Calculated properties

binary-encounter-Bethe (BEB) theory on Hartree-Fock orbitals with an ωB97M-V threshold gives gaseous GeMe3(NiPr2) (name: (diisopropylamino)trimethylgermane) (remark: this method missed its lab check) a peak total electron-impact ionization cross section of 30.3 Å². binary-encounter-Bethe (BEB) theory on G0W0 levels//ωB97X-D3(BJ) predicts that gaseous FeI2 (name: iron diiodide) (remark: not checked against measurements) has a peak total electron-impact ionization cross section of 14.3 Å² and an electron energy at the peak of the ionization cross section of 58 eV. binary-encounter-Bethe (BEB) theory on Hartree-Fock orbitals with an ωB97M-V threshold predicts that gaseous MnCp(CO)(PH3) (name: carbonyl(cyclopentadienyl)(phosphine)manganese) (remark: not checked against measurements; a ground state's spin is unsure) has a peak total electron-impact ionization cross section of 21.0 Å² and an electron energy at the peak of the ionization cross section of 80 eV. binary-encounter-Bethe (BEB) theory on G0W0 levels//ωB97X-D3(BJ) predicts that gaseous GaH2(PH3) (name: dihydrido(phosphine)gallium) (remark: this method missed its lab check) has a peak total electron-impact ionization cross section of 9.71 Å². binary-encounter-Bethe (BEB) theory on G0W0 levels//ωB97X-D3(BJ) gives gaseous ZrCl3(NCO) (name: trichloro(isocyanato)zirconium) (remark: not checked against measurements) a peak total electron-impact ionization cross section of 18.3 Å² and an electron energy at the peak of the ionization cross section of 76 eV. binary-encounter-Bethe (BEB) theory on G0W0 levels//ωB97X-D3(BJ) predicts that gaseous SeCl(SMe) (name: chloro(methanethiolato)selenium) (remark: this method missed its lab check) has a peak total electron-impact ionization cross section of 15.0 Å². binary-encounter-Bethe (BEB) theory on G0W0 levels//ωB97X-D3(BJ) gives gaseous LaCl2(OSiMe3) (name: dichloro(trimethylsiloxo)lanthanum) (remark: not checked against measurements) a peak total electron-impact ionization cross section of 27.1 Å² and an electron energy at the peak of the ionization cross section of 70 eV. binary-encounter-Bethe (BEB) theory on G0W0 levels//ωB97X-D3(BJ) gives gaseous Ir(CO) (name: carbonyliridium) (remark: not checked against measurements) a peak total electron-impact ionization cross section of 10.6 Å² and an electron energy at the peak of the ionization cross section of 73 eV. binary-encounter-Bethe (BEB) theory on G0W0 levels//ωB97X-D3(BJ) gives gaseous CoBr(CO)2 (name: bromodicarbonylcobalt) (remark: not checked against measurements) a peak total electron-impact ionization cross section of 13.5 Å² and an electron energy at the peak of the ionization cross section of 89 eV. binary-encounter-Bethe (BEB) theory on G0W0 levels//ωB97X-D3(BJ) predicts that gaseous SiH3(NHMe) (name: (methylamino)silane) (remark: this method missed its lab check) has a peak total electron-impact ionization cross section of 10.1 Å². binary-encounter-Bethe (BEB) theory on Hartree-Fock orbitals with an ωB97M-V threshold predicts that gaseous Zn(vinyl)2 (name: divinylzinc) (remark: this method missed its lab check) has a peak total electron-impact ionization cross section of 12.6 Å². binary-encounter-Bethe (BEB) theory on G0W0 levels//ωB97X-D3(BJ) gives gaseous SeMe(iPr) (name: isopropyl(methyl)selenium) (remark: this method missed its lab check) a peak total electron-impact ionization cross section of 17.0 Å². binary-encounter-Bethe (BEB) theory on Hartree-Fock orbitals with an ωB97M-V threshold gives gaseous Si(vinyl)F2 (name: difluoro(vinyl)silicon) (remark: this method missed its lab check) a peak total electron-impact ionization cross section of 8.79 Å². binary-encounter-Bethe (BEB) theory on G0W0 levels//ωB97X-D3(BJ) gives gaseous MgCp(vinyl) (name: (cyclopentadienyl)(vinyl)magnesium) (remark: this method missed its lab check) a peak total electron-impact ionization cross section of 20.2 Å². binary-encounter-Bethe (BEB) theory on G0W0 levels//ωB97X-D3(BJ) predicts that gaseous RhCp(CO)(py) (name: carbonyl(cyclopentadienyl)(pyridine)rhodium) (remark: not checked against measurements) has a peak total electron-impact ionization cross section of 37.5 Å² and an electron energy at the peak of the ionization cross section of 74 eV.